Computed values

Within r²SCAN+rVV10+SOC, Se_Ge in a puckered GeSe single layer without substrate (remark: the same atoms are lower as another defect; such values missed their lab check) is found to have a (0/+1) thermodynamic transition level above the valence band edge of -0.24 eV, a (0/+1) thermodynamic transition level below the conduction band edge of 1.81 eV, a charge-state transition energy E(+1/0) on the absolute vacuum scale of -5.21 eV, a (-1/0) thermodynamic transition level above the valence band edge of 0.74 eV, a (-1/0) thermodynamic transition level below the conduction band edge of 0.82 eV and a charge-state transition energy E(0/-1) on the absolute vacuum scale of -4.23 eV.